Simulation summary

Within DFT (r2SCAN), monoclinic HfZrTiNi3PdAs4 [Pm] is found to have a worst-axis ρ_0λ of 243 ×10⁻¹⁶ Ω m².

Within DFT (r2SCAN), Zr4AuSnC2 [P-6m2] is found to have a worst-axis ρ_0λ of 30.3 ×10⁻¹⁶ Ω m² and a transport spin polarization of -2 %.

monoclinic VRh4Pt2 [C2/m] was studied in DFT (r2SCAN), where its worst-axis ρ_0λ equals 13.2 ×10⁻¹⁶ Ω m².

orthorhombic LaRh5As2 [Immm] was studied in DFT (r2SCAN), where its worst-axis ρ_0λ equals 25.7 ×10⁻¹⁶ Ω m².

tetragonal Pu2Rh2In [P4/mbm] was studied in DFT (r2SCAN), where its worst-axis ρ_0λ equals 22.8 ×10⁻¹⁶ Ω m² and its transport spin polarization equals -41 %.

Within DFT (r2SCAN), tetragonal FeRh2Pt6 [P4_2/mnm] is found to have a worst-axis ρ_0λ of 9.00 ×10⁻¹⁶ Ω m² and a transport spin polarization of 25 %.

monoclinic Mn4CrTe8 [C2/m] was studied in r2SCAN+rVV10, where its worst-axis ρ_0λ equals 36.9 ×10⁻¹⁶ Ω m² and its transport spin polarization equals 84 %.

tetragonal YTaFe [P4/nmm] was studied in DFT (r2SCAN), where its worst-axis ρ_0λ equals 41.0 ×10⁻¹⁶ Ω m².

Within DFT (r2SCAN), tetragonal SrMgPt2Al [I-4m2] is found to have a worst-axis ρ_0λ of 14.5 ×10⁻¹⁶ Ω m².

rhombohedral Rh2AuSi4 [R-3m] was studied in DFT (r2SCAN), where its worst-axis ρ_0λ equals 21.5 ×10⁻¹⁶ Ω m².

Within DFT (r2SCAN), monoclinic Zr6Pd5Au [C2/m] is found to have a worst-axis ρ_0λ of 22.3 ×10⁻¹⁶ Ω m².

Within DFT (r2SCAN), Ca5PdAu2 [Pbam] is found to have a worst-axis ρ_0λ of 38.0 ×10⁻¹⁶ Ω m².

Sr2Co3RuGe4 [P-4m2] was studied in DFT (r2SCAN), where its worst-axis ρ_0λ equals 29.7 ×10⁻¹⁶ Ω m².

Within DFT (r2SCAN), hexagonal CaAu6Zn6 [P6/mmm] is found to have a worst-axis ρ_0λ of 17.1 ×10⁻¹⁶ Ω m².

Within DFT (r2SCAN), tetragonal Ta2NbPt [P4_2/mmc] is found to have a worst-axis ρ_0λ of 14.3 ×10⁻¹⁶ Ω m².

orthorhombic CaLaPd2Al4 [Amm2] was studied in DFT (r2SCAN), where its worst-axis ρ_0λ equals 22.5 ×10⁻¹⁶ Ω m².

Within DFT (r2SCAN), CrB-type ThPt is found to have a worst-axis ρ_0λ of 15.2 ×10⁻¹⁶ Ω m².

tetragonal ScNbSi [I4/mmm] was studied in DFT (r2SCAN), where its worst-axis ρ_0λ equals 30.0 ×10⁻¹⁶ Ω m².

Within DFT (r2SCAN), orthorhombic YNiIr2Si2 [Imma] is found to have a worst-axis ρ_0λ of 29.9 ×10⁻¹⁶ Ω m².

Ti6MnRu5 [Immm] was studied in DFT (r2SCAN), where its worst-axis ρ_0λ equals 19.4 ×10⁻¹⁶ Ω m².

Within DFT (r2SCAN), rhombohedral Zr4SnS8 [R-3m] is found to have a worst-axis ρ_0λ of 619 ×10⁻¹⁶ Ω m².

monoclinic Cs3Cu8Se6 [C2/m] was studied in DFT (r2SCAN), where its worst-axis ρ_0λ equals 580 ×10⁻¹⁶ Ω m².

Within r2SCAN+rVV10, trigonal Ba9Bi3N2 [P-3m1] is found to have a worst-axis ρ_0λ of 40.5 ×10⁻¹⁶ Ω m² and a transport spin polarization of -2 %.

Within DFT (r2SCAN), monoclinic Ca5Ga2Sn5 [C2/m] is found to have a worst-axis ρ_0λ of 39.8 ×10⁻¹⁶ Ω m².